Calculated properties

aqueous protolytic equilibrium [Co(C5H7O2)(H2O)4]²⁺ ⇄ [Co(C5H7O2)(OH)(H2O)3]⁺ + H⁺, ligand, in any protonation state: acetylacetonate; DLPNO-CCSD(T)/CBS//B3LYP-D4 plus ωB97M-V/SMD solvation with no outer waters and a literature proton hydration energy (remark: the same calculation in ωB97M-V/SMD missed its lab check; the method's mean absolute error on like measurements is 4.4 log units); pKa value at 25 °C -0.6
clean Mo(110), band of the symmetric stretch of H bonded to Mo and Si (mixed with the antisymmetric stretch of H bonded to Mo and Si; one mode per cell) at the reacting site after the step SiH3* → SiH2* + H* (earlier: SiH4 dissociates at its bond to H), 1.1 nm² surface cell; r2SCAN+rVV10 (remark: such values missed their lab check in r2SCAN+rVV10; the product may have lower forms); harmonic vibrational wavenumber ν̃ 1568 cm^-1; vibrational wavenumber in the harmonic approximation with hydrogen exchanged for deuterium 1114 cm^-1
TiN(100) (clean surface), surface Ti atom (bonded to 5 N, and to C of the adsorbate; 0.1 Å above the adsorbate-free surface's top heavy atom; one of 2 alike) beside the adsorbed product of the step AlMe2* → AlMe* + Me* (earlier: AlMe3 monomer dissociates at its bond to Me), at a coverage of 0.86/nm²; PBEsol ΔSCF on r2SCAN+rVV10 geometries (remark: its lab check passed, but had no case like this; the program warned about the relaxation's electronic state; its calibration, in a metal, may not carry over; the product may have lower forms); BE(Ti 2p3/2) relative to the Fermi edge with single-line experimental calibration 455.02 eV
GaAs, v_{Ga}-mediated Zn_{Ga} diffusion, path: the lowest for long-range travel, charge -4; DFT-r2SCAN (remark: the pair may not be bound); Em 2.02 eV
Al vacancy near the heterointerface of Al0.5Ga0.5N grown pseudomorphically on GaN(0001), 3.5 Å into the Al0.5Ga0.5N from interface 2, the N face, (000-1), of GaN against Al0.5Ga0.5N, at a site bonded to 4 N, Fermi level at the VBM of GaN, against fcc Al; HISS (remark: one site in one model; the defect moves or rebonds away from this site; not converged with the cell's size; a hybrid's energy for a metal is a doubtful reference; not checked against measurements); defect formation energy in charge state +4 6.91 eV; defect formation energy in charge state +3 7.22 eV
vacancy-compensated Tb-doped Pca2₁ Hf0.5Zr0.5O2, Tb on 6.25% of cation sites and vacancies on 1.56% of O sites, cell and ions relaxed to zero stress, single Hf15Zr15Tb2O63 SQS cell; DFT-HSE06 (remark: not checked against measurements; 4f levels left out); theoretical bandgap (counting any defect levels) 5.0 eV
one He atom on free-standing monolayer 1H-WS2 with a vacancy of one W and three of its S neighbours (cut from the upper face), transition-state structure for through-plane transport; r2SCAN+rVV10 (remark: the defect has reconstructed, with an atom moved to another site); pore widening as mean in-plane displacement of the nearest W atoms away from the guest 0.03 angstrom; max. atomic displacement (sheet) 0.72 angstrom; deformation energy E_def of the sheet 0.87 eV; total spin magnetic moment 0.00 Bohr magnetons
SiO2 on Si0.5Ge0.5(001) pseudomorphic to Si, Si dangling bond (backed by two Si and one Ge, a centre of the Pb family) near the interface, 0.9 Å into the Si0.5Ge0.5 from interface 1, total charge 0, reaction: Si• + HF → Si-F + H; DFT-HSE06 (remark: one path at one site in one model; an end point may not be fully relaxed; not checked against measurements); reaction energy ΔEr with non-interacting reactants and non-interacting products 0.33 eV
ZnO, silver–sodium complex (Ag_{Zn}–Na_{Zn}), charge 0, spin 1, about Cs symmetry, nucleus: Zn with 4 O at 1.95 to 1.96 Å, 3.35 Å from the atom with the most spin, mean of 2 alike; PBEsol on HSE06 geometries (remark: the sign means little, as η is near 1); quadrupole coupling constant of ⁶⁷Zn 5.47 MHz
SiH3N(CH3)2(ads) → SiH2N(CH3)2(ads) + H(ads) on tetragonal MoSi2(112) (Si termination, Si precoverage 16.9 nm⁻²), supercell area of 1.24 nm²; r2SCAN+rVV10//rev-vdW-DF2 (remark: the same calculation in rev-vdW-DF2 missed its lab check on clean surfaces' barriers; the surface itself rearranges; the layer has a lower arrangement that the search missed; the layer rearranges into a lower form than its reference); forward barrier Ea,fwd, referenced to the adsorbed reactant 1.09 eV
(2×1)-reconstructed Ge(100) surface with each dimer atom capped by a single H, etch step (*Ge)2(*GeH)Ge• + CH3Cl(g) → (*Ge)2(*GeH)GeCl + CH3(g) (the dangling bond taking Cl from CH3Cl), cell area 1.28 nm²; r2SCAN+rVV10; change in zero-point energy from the adsorbed reactant to the transition state -0.09 eV; zero-point energy correction to the TS energy with respect to the isolated reactants -0.07 eV; ZPE correction to the reactant adsorption energy 0.02 eV; ZPE(separated products) − ZPE(separated reactants) -0.18 eV
NH2/NH-terminated β-Si3N4(0001) (6.0 NH2 nm⁻², 6.0 NH nm⁻²), band of the wag of NH2 bonded to Si (one mode per cell) at the reacting site before the step N-H* + N-Hf(NH2)3* → (N)2Hf(NH2)2* + NH3 (earlier: HfCl4 binds at N-H and loses Cl as HCl, then NH3 replaces the grafted group's Cl with NH2, releasing HCl (three times)), 1.5 nm² surface cell; rev-vdW-DF2 (remark: not checked against measurements; less sure, as it couples to atoms that were held); integrated IR absorption intensity per cell, polarised along the surface normal 4.5 km/mol